LaNiSb in P6̄m2 | r2SCAN | (ρλ)_max (worst transport axis) 34.7 ×10⁻¹⁶ Ω m²
Sc3RuC4 in C2/m | r2SCAN | C11 380 GPa | C12 134 GPa | C13 86.4 GPa | C22 405 GPa | C23 136 GPa | C33 276 GPa
PaSe2S in P21/m | r2SCAN+rVV10 | transport spin polarization -44 %
Ce₄CNH₂ in P2/m | r2SCAN | g(E_F) 0.98 per eV per atom